r2SCAN+rVV10 with HSE06 band edges run on beta-KBiS2, Ni(Bi) center (remark: further charges may be stable) finished: unpaired electron number in the q = +3 state = 0.00, unpaired electron number in the q = +2 state = 1, unpaired electron number in the q = 0 state = 1, unpaired electron number in the q = -1 state = 2
r2SCAN with HSE06 band edges run on orthorhombic potassium titanium oxide K2TiO3 (space group Cmcm), V(K) center (remark: further charges may be stable) finished: unpaired electron number in the q = 0 state = 1, unpaired electron number in the q = -1 state = 0.00
r2SCAN with HSE06 band edges run on BaSiO3 (space group R-3m), Co on Si's site, site 6c at 0 0 0.38 (remark: Its formation energy is below zero at every Fermi level, so either the crystal takes up this defect in bulk, or a competing phase that would limit it isn't listed) finished: unpaired electron number in the q = 0 state = 1, unpaired electron number in the q = -1 state = 0.00, unpaired electron number in the q = -2 state = 3, unpaired electron number in the q = -3 state = 2
r2SCAN with HSE06 band edges run on tetragonal zinc beryllium sulfide Zn3BeS4 (space group I-42m), Li(Zn) center, at (0, 0, 0), Wyckoff 2a (remark: further charges may be stable) finished: unpaired electron number in the q = 0 state = 1, unpaired electron number in the q = -1 state = 0.00
r2SCAN with HSE06 band edges run on tetragonal scheelite BiVO4, vanadium on the bismuth site finished: unpaired electron number in the q = +2 state = 0.00, unpaired electron number in the q = +1 state = 1, unpaired electron number in the q = 0 state = 2, unpaired electron number in the q = -1 state = 3
r2SCAN with HSE06 band edges run on tetragonal silver zinc gallium selenide AgZn2GaSe4 (space group I-42m), Ag(Zn) center finished: unpaired electron number in the q = 0 state = 1, unpaired electron number in the q = -1 state = 0.00
r2SCAN with HSE06 band edges run on tetragonal MgGa2SiN4 (space group I-42m), Al(Si) center finished: unpaired electron number in the q = +1 state = 2, unpaired electron number in the q = 0 state = 1, unpaired electron number in the q = -1 state = 0.00
r2SCAN+rVV10 with HSE06 band edges run on Rb2CuTaSe4 (space group Fddd), F on Se's site finished: unpaired electron number in the q = +1 state = 0.00, unpaired electron number in the q = 0 state = 1, unpaired electron number in the q = -1 state = 0.00